Within HSE06+D3, CO2-III (Cmce) is found to have a mean electron effective mass of 0.71 electron masses.

Sc2SSe2 (#12) was studied in r2SCAN (remark: doubtful), where its mean electron effective mass equals 0.44 electron masses.

Within LDA, La2NiCdO6 (#148) is found to have a mean electron effective mass of 3.01 electron masses.

Within PBEsol, TiRhCoGe (#160) ((0001)-plane biaxial strain: +0.8%) (remark: doubtful) is found to have a mean electron effective mass of 3.80 electron masses.

Sc3SbSe2Te4 (Pm) was studied in r2SCAN+D3(BJ), where its mean electron effective mass equals 0.72 electron masses.

ScGaCl6 (#5) was studied in rev-vdW-DF2, where its mean electron effective mass equals 1.26 electron masses.

Within MN12-L, SrTa2O6 (#123) (remark: doubtful) is found to have a mean electron effective mass of 0.43 electron masses.

Within PBEsol, Bi2AlS4I (C2/m) is found to have a mean electron effective mass of 0.22 electron masses.